HSE06 on r2SCAN geometries gives a Zn atom (bonded to 4 O; 3.01 Å from the defect) at an O vacancy holding one H (charge -1; as H on metal; the missing O was bonded to 1 In, 1 Ga and 1 Zn; nearest metals Zn at 2.2 Å, Ga at 2.2 Å, In at 2.5 Å, Ga at 2.8 Å and Zn at 3.1 Å) in amorphous In-Ga-Zn oxide (In:Ga:Zn = 1:4:1) (remark: such values missed their lab check; a learned potential made the glass; it may ionize in a larger cell; metals trap two of the electrons, and in HSE06 such forms are almost never as stable as charge +1) a ⁶⁷Zn quadrupolar coupling constant C_Q of 10.4 MHz.
HSE06 on r2SCAN geometries gives a Zn atom (bonded to 4 O; 3.73 Å from the defect) at an O vacancy with one H 3.9 Å away (charge -1; as H on metal; the missing O was bonded to 1 Ga and 3 Zn; the metals nearest to the vacant site are Zn at 1.5 Å, Zn at 1.6 Å, Zn at 1.8 Å, Zn at 2.0 Å and Zn at 3.3 Å) in amorphous GaZnO_x (Ga/Zn = 1/2) (remark: such values missed their lab check; a learned potential made the glass; metals trap two of the electrons, and in HSE06 such forms are almost never as stable as charge +1) a ⁶⁷Zn quadrupolar coupling constant C_Q of 12.3 MHz.
LAK on r2SCAN geometries predicts that a Zn atom (bonded to 5 O; 3.51 Å from the defect) at interstitial H (charge -1; as a hydroxyl; nearest metals Zn at 2.5 Å, Zn at 2.7 Å, In at 2.8 Å, In at 2.8 Å and In at 3.0 Å) in amorphous InZnO_x (In/Zn = 1/1) (remark: such values missed their lab check; a learned potential made the glass; it may ionize in a larger cell; metals trap two of the electrons, and in HSE06 such forms are almost never as stable as charge +1) has a ⁶⁷Zn quadrupolar coupling constant C_Q of 22.3 MHz.
r²SCAN gives a Zn atom (bonded to 4 O; to 5 O without the defect; 2.63 Å from the defect) at an O vacancy with one H 3.9 Å away (charge -1; as H on metal; the missing O was bonded to 1 In, 2 Ga and 1 Zn; the metals nearest to the vacant site are Zn at 1.5 Å, Ga at 1.8 Å, Ga at 2.1 Å, Zn at 2.6 Å and In at 3.6 Å) in non-crystalline In–Ga–Zn oxide with [In]:[Ga]:[Zn] = 2:3:1 (remark: such values missed their lab check; a learned potential made the glass; metals trap two of the electrons, and in HSE06 such forms are almost never as stable as charge +1) a ⁶⁷Zn quadrupolar coupling constant C_Q of 34.8 MHz and an asymmetry ηQ of the quadrupole coupling tensor of 0.47.
LAK on r2SCAN geometries gives a Zn atom (bonded to 4 O; 2.64 Å from the defect) at an O vacancy (charge +2; the missing O was bonded to 2 In and 2 Zn; nearest metals In at 2.4 Å, In at 2.5 Å, Zn at 2.6 Å, Zn at 2.6 Å and Zn at 3.4 Å) in amorphous InZnO_x (In/Zn = 1/5) (remark: such values missed their lab check; a learned potential made the glass; the sign means little, as η is near 1) a ⁶⁷Zn quadrupolar coupling constant C_Q of 26.2 MHz.
LAK on r2SCAN geometries predicts that a Zn atom (bonded to 5 O at 1.97 to 2.14 Å) in non-crystalline In–Ga–Zn oxide with [In]:[Ga]:[Zn] = 1:3:6 (defect-free, melt-quenched sample 5) (remark: such values missed their lab check; a learned potential made the glass) has a ⁶⁷Zn quadrupolar coupling constant C_Q of 6.2 MHz.
LAK on r2SCAN geometries gives a Zn atom (bonded to 4 O at 1.91 to 1.97 Å) in non-crystalline In–Ga–Zn oxide with [In]:[Ga]:[Zn] = 1:2:1 (defect-free, melt-quenched sample 6) (remark: such values missed their lab check; a learned potential made the glass; the sign means little, as η is near 1) a ⁶⁷Zn quadrupolar coupling constant C_Q of 15.4 MHz.
r²SCAN predicts that a Zn atom (bonded to 4 O; 3.87 Å from the defect) at an O vacancy (charge 0; the missing O was bonded to 1 In and 3 Zn; nearest metals In at 1.7 Å, Zn at 1.8 Å, Zn at 2.1 Å, Zn at 2.5 Å and In at 3.3 Å) in amorphous InZnO_x (In/Zn = 1/3) (remark: such values missed their lab check; a learned potential made the glass; it may ionize in a larger cell; the sign means little, as η is near 1) has a ⁶⁷Zn quadrupolar coupling constant C_Q of 26.0 MHz and an asymmetry ηQ of the quadrupole coupling tensor of 0.98.
HSE06 on r2SCAN geometries gives a Zn atom (with a share of the trapped electrons; neighbours O at 1.91, 2.00 and 2.35 Å; nearest metal Zn at 2.31 Å; 2.58 Å from the defect) at interstitial H (charge -1; as a hydroxyl; nearest metals Ga at 2.5 Å, Zn at 2.5 Å, Zn at 2.5 Å, Zn at 2.6 Å and Ga at 2.7 Å) in amorphous GaZnO_x (Ga/Zn = 2/1) (remark: such values missed their lab check; a learned potential made the glass; metals trap two of the electrons; includes a lasting rearrangement of the glass) a ⁶⁷Zn quadrupolar coupling constant C_Q of 32.9 MHz and an asymmetry ηQ of the quadrupole coupling tensor of 0.77.
r²SCAN gives a Zn atom (bonded to 4 O; 3.30 Å from the defect) at interstitial H (charge -1; as H on metal; nearest metals Ga at 1.6 Å, In at 2.6 Å, Ga at 2.7 Å, Zn at 2.7 Å and Ga at 2.8 Å) in non-crystalline In–Ga–Zn oxide with [In]:[Ga]:[Zn] = 2:1:1 (remark: such values missed their lab check; a learned potential made the glass; usually not the lowest form at this charge) a ⁶⁷Zn quadrupolar coupling constant C_Q of 14.4 MHz and an asymmetry ηQ of the quadrupole coupling tensor of 0.06.
r2SCAN with semicore states predicts that a Zn atom (bonded to 4 O at 1.94 to 2.02 Å) in amorphous InZnO_x (In/Zn = 1/2) (defect-free, melt-quenched sample 7) (remark: such values missed their lab check; a learned potential made the glass) has a ⁶⁷Zn quadrupolar coupling constant C_Q of 25.1 MHz.
HSE06 on r2SCAN geometries predicts that a Zn atom (bonded to 5 O; to 4 O without the defect; 2.74 Å from the defect) at interstitial H (charge -1; as H on metal; nearest metals Zn at 1.8 Å, Ga at 1.8 Å, Zn at 2.2 Å, Zn at 2.5 Å and Zn at 2.7 Å) in amorphous In-Ga-Zn oxide (In:Ga:Zn = 1:1:4) (remark: such values missed their lab check; a learned potential made the glass; usually not the lowest form at this charge) has a ⁶⁷Zn quadrupolar coupling constant C_Q of -19.8 MHz.
r²SCAN gives a Zn atom (bonded to 4 O; 2.58 Å from the defect) at interstitial H (charge -1; as a hydroxyl; nearest metals Zn at 2.3 Å, Zn at 2.3 Å, Ga at 2.4 Å, Zn at 2.4 Å and Zn at 2.6 Å) in amorphous Ga-Zn oxide (Ga:Zn = 1:5) (remark: such values missed their lab check; a learned potential made the glass; it may ionize in a larger cell; metals trap two of the electrons, and in HSE06 such forms are almost never as stable as charge +1) a ⁶⁷Zn quadrupolar coupling constant C_Q of 27.0 MHz and an asymmetry ηQ of the quadrupole coupling tensor of 0.32.
LAK on r2SCAN geometries gives a Zn atom (bonded to 4 O at 1.90 to 1.98 Å) in non-crystalline In–Ga–Zn oxide with [In]:[Ga]:[Zn] = 2:1:3 (defect-free, melt-quenched sample 7) (remark: such values missed their lab check; a learned potential made the glass) a ⁶⁷Zn quadrupolar coupling constant C_Q of 11.9 MHz.
LAK on r2SCAN geometries gives a Zn atom (bonded to 4 O; 2.43 Å from the defect) at interstitial H (charge -1; as a hydroxyl; nearest metals Zn at 2.4 Å, In at 2.6 Å, In at 2.7 Å, In at 3.0 Å and In at 3.3 Å) in non-crystalline In–Ga–Zn oxide with [In]:[Ga]:[Zn] = 4:1:1 (remark: such values missed their lab check; a learned potential made the glass; metals trap two of the electrons, and in HSE06 such forms are almost never as stable as charge +1; includes a lasting rearrangement of the glass) a ⁶⁷Zn quadrupolar coupling constant C_Q of 24.4 MHz.
LAK on r2SCAN geometries gives a Zn atom (bonded to 4 O; 2.88 Å from the defect) at interstitial H (charge +1; as a hydroxyl; nearest metals Ga at 2.4 Å, In at 2.6 Å, Zn at 2.9 Å, In at 3.1 Å and In at 3.2 Å) in non-crystalline In–Ga–Zn oxide with [In]:[Ga]:[Zn] = 5:1:6 (remark: such values missed their lab check; a learned potential made the glass) a ⁶⁷Zn quadrupolar coupling constant C_Q of -13.9 MHz.